formula & case & theory & shortest C–B bond length between adsorbate and surface [Å] & shortest N–B bond length between adsorbate and surface [Å] & shortest N–Mo bond length between adsorbate and surface [Å] & length of the longest C-C bond within the adsorbed species [Å] & carbon–nitrogen bond length in the adsorbate [Å] \\
\hline
CH$_3$C(CH$_2$)(CH$_3$)N(ads) on B-precovered Mo(110) with an B areal density of 23.2 × 10^14 cm⁻² & periodic surface cell of 1.12 square nanometres & rev-vdW-DF2 & 1.62 & 1.42 & 2.25 & 1.55 & 1.50 \\